Crystal & Space group & Functional & Remark & Mixing enthalpy with respect to Pm$\bar{3}$n Nb$_3$Si and Pm$\bar{3}$n Nb$_3$Pb [meV per atom] \\
\hline
cubic PbNb$_6$Si & Pm$\bar{3}$ & r²SCAN & doubtful: the cell and its end members may not have kept one structure & 34.27 \\